First-principles data

We ran optB88-vdW//rev-vdW-DF2 on the surface step CH3C(CH)O* + O* → CH3C(C)O* + OH* on the (111) face of rhodium (remark: not checked against measurements) and found that its energy of reaction with all species adsorbed separately is 0.36 eV. We ran HSE06-D3(BJ)//r2SCAN+rVV10 on the reaction O-H* + MoCp2H2 → O-MoH2(C5H5)* + CpH (MoCp2H2 = bis(cyclopentadienyl)dihydridomolybdenum) at a full inhibitor layer of acetic acid (bound by AcOH + OH* → C2H3O2* + H2O; 5.4 per nm²), less one molecule per cell, on OH-terminated amorphous Al2O3 (7.2 OH nm⁻²) (slab cell with a surface area of 1.11 nm²) (remark: not checked against measurements; one patch of a glass that a learned potential made; the reference layer relaxed to a lower form; the separated products may be too high; the slab has a lower form) and found that its overall reaction energy, separated reactants to separated products is 1.63 eV.